DFT results

HSE06+D3 gives InGa7Se5S3 (P3m1, no. 156) (-3% biaxial strain parallel to (0001)) a lattice strain perpendicular to the (0001) planes of 1.430 %.
DFT-r2SCAN gives Ti2ZnN (P6_3/mmc, no. 194) (+1% biaxial strain parallel to (0001)) a lattice strain perpendicular to the (0001) planes of -0.553 %.
DFT-r2SCAN predicts that Ti2InN (P63/mmc) (+1.5% biaxial strain in the (0001) plane) has a lattice strain perpendicular to the (0001) planes of -1.317 %.
r2SCAN+D3(BJ) predicts that TiMoS4 (P-6m2) (-1% biaxial strain in the (0001) plane) has a lattice strain perpendicular to the (0001) planes of 0.371 %.
DFT-r2SCAN predicts that Mn3Cr5Fe3Si5 (R3m, no. 160) (-3% biaxial strain parallel to (0001)) (remark: doubtful) has a lattice strain perpendicular to the (0001) planes of 0.400 %.
r2SCAN+D3(BJ) gives Pt3TeS3Se2 (P3m1, no. 156) (-2% biaxial strain parallel to (0001)) a lattice strain perpendicular to the (0001) planes of 4.734 %.
HSE06+D3 gives InGa7Te2Se6 (P3m1, no. 156) (+0.8% biaxial strain parallel to (0001)) a lattice strain perpendicular to the (0001) planes of -0.219 %.
r2SCAN+rVV10 predicts that NiPt3O8 (P-3m1, no. 164) (+1.5% biaxial strain parallel to (0001)) has a lattice strain perpendicular to the (0001) planes of -1.949 %.
DFT-r2SCAN gives Hg4Se3Te (R3m, no. 160) (-2% biaxial strain parallel to (0001)) a lattice strain perpendicular to the (0001) planes of 1.799 %.
DFT-r2SCAN predicts that HgAsSb (P3m1, no. 156) (+2% biaxial strain parallel to (0001)) has a lattice strain perpendicular to the (0001) planes of -3.810 %.
DFT-r2SCAN gives CGe13Si2 (P3m1, no. 156) (+1% biaxial strain parallel to (0001)) a lattice strain perpendicular to the (0001) planes of -0.287 %.
HSE06+D3 predicts that WMo3Se8 (P-6m2) (-2% biaxial strain in the (0001) plane) has a lattice strain perpendicular to the (0001) planes of 0.734 %.